HSE06 gives Ti2IrRh3Sn2 (C222) a formation energy per atom of -0.94 eV/atom.